formula; system; method; remark; Bader atomic charge of Ti [e]; summed ligand Bader charge [e]; outward atomic displacement of Ti [angstrom]; shortest titanium–surface bond length [angstrom]; residual coordination number of the Ti atom to the surface
pristine rutile TiO2(110); top Ti atom (originally bonded to 5 O) carrying 3 OiPr (the surface has 3 H on its O atoms), 1.15 nm^2 surface supercell; r2SCAN+rVV10; "a state may be metastable; sensitive to the slab's thickness"; 2.31; -1.55; 2.33; 2.01; 3